Computed values

When Sr2AgGa3Al4 [P-4m2] is calculated with r2SCAN+SOC (remark: doubtful), the density of states within about 0.4 eV of the Fermi level is 0.239 states/eV per atom. We ran HSE03 on the point defect Ga_Zn in Sc2RuZn4 [P4/nmm] (1/16 substitution) and found that its density of states within about 0.4 eV of the Fermi level is 0.242 states/eV per atom. When the neutral point defect v_Mo in V2MoB6 [P6/mmm] (54-atom simulation cell) is calculated with DFT-HSE06, the density of states within about 0.4 eV of the Fermi level is 0.287 states/eV per atom. We ran DFT (LDA) on the point defect N_C in Y6In2C [Fm-3m] (1/4 substitution) and found that its density of states within about 0.4 eV of the Fermi level is 0.704 states/eV per atom. When the neutral point defect V_Hf in HfNiAl [P-62m] (27-atom simulation cell) is calculated with DFT-PBEsol, the density of states within about 0.4 eV of the Fermi level is 0.563 states/eV per atom. When the neutral point defect V_Cu (site 1 of 2) in CaPd6Cu6 [C2/m] (26-atom simulation cell) is calculated with HISS (remark: doubtful: the average over energy may be far from the value at the Fermi level itself, and can even change the other way), the density of states within about 0.4 eV of the Fermi level is 0.198 states/eV per atom. When the neutral point defect Ir_W in WIr3 [Pm-3m] (32-atom simulation cell) is calculated with v2-sregTM, the density of states within about 0.4 eV of the Fermi level is 0.726 states/eV per atom. When the neutral point defect V_Si (next to 1 Ge, 3 Hf, 4 Si and 2 Ti) in ordered Hf0.5Ti0.5Ge0.25Si1.75 [C2] (24-atom simulation cell) is calculated with DFT (LDA), the density of states within about 0.4 eV of the Fermi level is 0.480 states/eV per atom. When LaPdAuSn2 [P4/nmm] is calculated with r2SCAN+SOC, the density of states within about 0.4 eV of the Fermi level is 0.401 states/eV per atom. We ran DFT-PBEsol on Au3Ge [P63/mmc] and found that its density of states within about 0.4 eV of the Fermi level is 0.323 states/eV per atom. We ran DFT-r2SCAN on Li2NiIn [F-43m] and found that its density of states within about 0.4 eV of the Fermi level is 0.447 states/eV per atom. When the point defect Sn_Sb (site 2 of 2) in Sc5Sb4Bi [Immm] (x_Sn = 12.5%) is calculated with MS-PBEl, the density of states within about 0.4 eV of the Fermi level is 0.243 states/eV per atom.